First-principles data

Crystal & Space group & Case & Method & Result \\
\hline
Ti6CN5 & No. 2 & C_i× center, supercell size: 24 atoms & PBEsol & density of states N(E) averaged over approximately E_F ± 0.4 eV 0.382 states/eV per atom \\
SnPtS2Se2 & No. 164 & S_i× center, 24-atom supercell, elemental reference states & PBE+D3(BJ) & E_form 1.58 eV \\